Calculated properties

When rock salt Al0.67Sc0.33N with Ca on 4.17% of the cation sites and Ti on 4.17% of the cation sites (stress-free, one quasi-random Al28Sc16Ti2Ca2N48 cell) is calculated with DFT (r2SCAN) (remark: not checked against measurements), the a-axis length is 4.265 Å.
When rock salt Al0.75Sc0.25N with Mg on 8.33% of the cation sites and Ti on 8.33% of the cation sites (stress-free, one quasi-random Al28Sc12Ti4Mg4N48 cell) is calculated with DFT (r2SCAN) (remark: not checked against measurements), the a-axis length is 4.214 Å.
When N-substituted o-Hf<sub>0.5</sub>Zr<sub>0.5</sub>O<sub>2</sub> (Pca2₁, polar) with N on 3.12% of anion sites and compensating vacancies on 1.56% of O sites ((001) film, 0% biaxial strain, one Hf<sub>16</sub>Zr<sub>16</sub>O<sub>61</sub>N<sub>2</sub> SQS) is calculated with DFT (PBEsol) (remark: not checked against measurements), the a-axis length is 5.239 Å.
When Al<sub>0.75</sub>Sc<sub>0.25</sub>N in the flat-layer P6_3/mmc-type hexagonal structure (planarity imposed), cation sites 6.25% occupied by Si and 2.08% vacant for charge neutrality (epitaxially strained to the (0001) plane of the wurtzite phase at 0% biaxial strain, single Al<sub>32</sub>Sc<sub>12</sub>Si<sub>3</sub>N<sub>48</sub> SQS) is calculated with r²SCAN+rVV10 (remark: not checked against measurements), the a-axis length is 3.212 Å and the c lattice parameter is 4.497 Å.
We ran DFT (PBEsol) on a perovskite cell of 8 CaTiO<sub>3</sub> units with 6 of its calcium atoms replaced by lead (single SQS, fully relaxed, space group Pmm2, pseudocubic a ≤ b ≤ c) (remark: not checked against measurements; functionals give different forms of the perovskite cell) and found that its unit-cell dimension a is 3.804 Å, its cell length b is 3.812 Å, its unit cell parameter c is 4.370 Å, its formula-unit volume is 63.37 Å3 and its ⟨B–X–B⟩ angle (B = octahedral cation, X = bridging anion) is 159.4 degrees.
We ran DFT (LDA) on zinc blende GaN co-doped with 8.33% Sr and 8.33% Ge on the cation sites (zero stress, one Ga<sub>40</sub>Sr<sub>4</sub>Ge<sub>4</sub>N<sub>48</sub> special quasirandom structure (SQS)) (remark: not checked against measurements) and found that its a-axis length is 4.532 Å.
We ran DFT (LDA) on rock-salt CaO with 4 Ba for Ca in 16 formula units (one quasi-random cell, stress-free, space group P1, pseudocubic axes a ≤ b ≤ c) (remark: not checked against measurements) and found that its unit-cell dimension a is 4.852 Å, its cell length b is 4.917 Å, its unit cell parameter c is 4.973 Å, its formula-unit volume is 29.65 Å3 and its maximum deviation from 90° of the angles between lattice vectors is 1.0 degrees.
When Hf<sub>0.25</sub>Zr<sub>0.75</sub>O<sub>2</sub>:Mg (Pca2₁, 6.25% cation-site substitution, 3.12% of O sites vacant for charge balance) (zero stress, one Zr<sub>23</sub>Hf<sub>7</sub>Mg<sub>2</sub>O<sub>62</sub> special quasirandom structure (SQS)) is calculated with DFT (LDA) (remark: not checked against measurements), the a-axis length is 5.172 Å, the b-axis length is 5.012 Å and the c lattice parameter is 5.040 Å.
When rutile TiO2 with 3 B for Ti and 1 interstitial B in 12 formula units (lowest arrangement found, stress-free, space group P1, the ideal rutile cell's axes a ≤ b) is calculated with DFT (LDA) (remark: not checked against measurements; the rutile cell is partly reconstructed; the rutile cell can't hold a distortion that may lower it), the unit-cell dimension a is 4.535 Å, the cell length b is 4.670 Å, the unit cell parameter c is 2.826 Å, the formula-unit volume is 29.93 Å3 and the maximum deviation from 90° of the angles between lattice vectors is 0.5 degrees.
When zinc blende ZnO with Mn on 8.33% of the cation sites (stress-free, one quasi-random Zn44Mn4O48 cell) is calculated with DFT (LDA) (remark: not checked against measurements), the a-axis length is 4.502 Å.
When Hf-substituted ZnO in the zinc blende structure, 2.08% of cation sites, charge-balanced by empty cation sites (2.08% of cation sites) (zero stress, one Zn<sub>46</sub>HfO<sub>48</sub> special quasirandom structure (SQS)) is calculated with r²SCAN+rVV10 (remark: not checked against measurements), the a-axis length is 4.549 Å.
We ran r²SCAN+rVV10 on rutile TiO2 with 2 Al for Ti and 1 O vacancy in 8 formula units (lowest arrangement found, (101) film clamped to the lattice of SnO2, space group P1, the ideal rutile cell's axes) (remark: not checked against measurements; the film keeps a shear from its dopants' order) and found that its unit-cell dimension a is 4.721 Å, its cell length b is 4.748 Å and its unit cell parameter c is 2.919 Å.